Computed values

With r²SCAN, we obtain for S on the N site (S(N)) in c-BN (in its lowest form at each charge) (remark: not checked against measurements) a relaxation volume (charge +1, Fermi level at the valence band top) of 9.4 Å³, a relaxation volume (charge +1, Fermi level at the conduction band bottom) of 10.0 Å³, a slope of the formation energy with tensile biaxial strain in the (001) plane (charge +1, Fermi level at the valence band top) of -362 meV/% and a slope of the formation energy with tensile strain under uniaxial stress along [110] (charge +1, Fermi level at the valence band top) of -182 meV/%.

Calculations on Hg on the Al site (Hg(Al)) in wurtzite AlN [P63mc, #186] (in its lowest form at each charge) with HSE06 (remark: not checked against measurements) yield a relaxation volume (charge 0) of 11.0 Å³, a slope of the formation energy with tensile biaxial strain in the (001) plane (charge 0) of -253 meV/% and a slope of the formation energy with tensile strain under uniaxial stress along [100] (charge 0) of -90 meV/%.

With GGA-PBEsol, we obtain for interstitial Pt (Pt(i)) in monoclinic Ga2O3 (in the lowest form on its migration path) (remark: not checked against measurements) a relaxation volume (charge 0) of 18.9 Å³.

With HSE06, we obtain for Ta on the Si site (Ta(Si)) in 4H-SiC (in its lowest form at each charge) (remark: not checked against measurements) a relaxation volume (charge -1, Fermi level at the valence band top) of 9.2 Å³, a relaxation volume (charge -1, Fermi level at the conduction band bottom) of 8.8 Å³, a slope of the formation energy with tensile biaxial strain in the (001) plane (charge -1, Fermi level at the valence band top) of -301 meV/% and a slope of the formation energy with tensile strain under uniaxial stress along [100] (charge -1, Fermi level at the valence band top) of -119 meV/%.

With r²SCAN, we obtain for interstitial H (H(i)) in AlMo3 [Pm-3n, #223] (another low site, H next to 3 Mo and 1 Al, 1.70 Å from the nearest ideal Mo site) (remark: rough, from a coarse k-mesh) a relaxation volume of 3.2 Å³.

Calculations on interstitial C (C(i)) in HfO2 [Pca21, #29] (in the lowest form on its migration path) with HSE06 (remark: a rival form or path lies close; not checked against measurements) yield a relaxation volume (charge +4, Fermi level at the valence band top) of 14.5 Å³ and a relaxation volume (charge +4, Fermi level at the conduction band bottom) of 20.2 Å³.

With r²SCAN, we obtain for interstitial Cl (Cl(i)) in Si-I (in its lowest form at each charge) a relaxation volume (charge 0) of 18.7 Å³, a slope of the formation energy with tensile biaxial strain in the (001) plane (charge 0, minimum over orientations) of -148 meV/%, a slope of the formation energy with tensile biaxial strain in the (001) plane (charge 0, maximum over orientations) of -141 meV/%, a slope of the formation energy with tensile strain under uniaxial stress along [110] (charge 0, minimum over orientations) of -126 meV/% and a slope of the formation energy with tensile strain under uniaxial stress along [110] (charge 0, maximum over orientations) of -6 meV/%.

With GGA-PBEsol, we obtain for Ta on Ti's site in rock-salt TiC [Fm-3m] (remark: not checked against measurements) a relaxation volume of 2.4 Å³, a slope of the formation energy with tensile biaxial strain in the (001) plane of -61 meV/% and a slope of the formation energy with tensile strain under uniaxial stress along [100] of -25 meV/%.

With r²SCAN, we obtain for Fe on the Zr site (Fe(Zr)) in m-ZrO2 (in its lowest form at each charge) (remark: not checked against measurements) a relaxation volume (charge -1, Fermi level at the valence band top) of -1.6 Å³ and a relaxation volume (charge -1, Fermi level at the conduction band bottom) of -1.7 Å³.

Calculations on interstitial Pd (Pd(i)) in CoSi2 [Fm-3m, #225] with r²SCAN yield a relaxation volume (192-site supercell) of 11.1 Å³, a distance from the defect atom to the nearest Si atom of 2.50 Å and a Bader charge of the Pd defect atom of -0.59 e.

With r²SCAN, we obtain for the Ge–vacancy pair (Ge(Mo)–V(Mo)) in bcc Mo (in the lowest form on its migration path) (remark: the same calculation in PBEsol missed its lab check) a relaxation volume of -7.1 Å³.

Calculations on S on the O site (S(O)) in B1 MgO (in its lowest form at each charge) with DD-r²SCAN (remark: not checked against measurements) yield a relaxation volume (charge 0) of 16.8 Å³, a slope of the formation energy with tensile biaxial strain in the (001) plane (charge 0) of -264 meV/% and a slope of the formation energy with tensile strain under uniaxial stress along [110] (charge 0) of -124 meV/%.

Calculations on Hf on the Ga site (Hf(Ga)) in alpha-GaN (in its lowest form at each charge) with DD-r²SCAN (remark: not checked against measurements) yield a relaxation volume (charge +1, Fermi level at the valence band top) of 7.3 Å³, a relaxation volume (charge +1, Fermi level at the conduction band bottom) of 13.3 Å³, a slope of the formation energy with tensile biaxial strain in the (001) plane (charge +1, Fermi level at the valence band top) of -208 meV/% and a slope of the formation energy with tensile strain under uniaxial stress along [100] (charge +1, Fermi level at the valence band top) of -70 meV/%.

Calculations on Be on the Ta site (Be(Ta)) in theta-TaN with GGA-PBEsol (remark: not checked against measurements) yield a relaxation volume of -3.0 Å³, a local moment on the solute of 0.0 μB, a change in the total moment from the defect of 0.0 μB, a slope of the formation energy with tensile biaxial strain in the (001) plane of 121 meV/% and a slope of the formation energy with tensile strain under uniaxial stress along [100] of 43 meV/%.

With HSE06, we obtain for Hf on the Al site (Hf(Al)) in corundum (Al2O3) (in its lowest form at each charge) (remark: not checked against measurements) a relaxation volume (charge 0) of 11.3 Å³.

With r²SCAN, we obtain for off-center H on Si's site in MoSi2 [I4/mmm] a relaxation volume (225-site supercell) of -1.7 Å³, a distance from the defect atom to the nearest Mo atom of 1.75 Å, a displacement of the H defect atom from the center of its site of 0.89 Å and a Bader charge of the H defect atom of -0.29 e.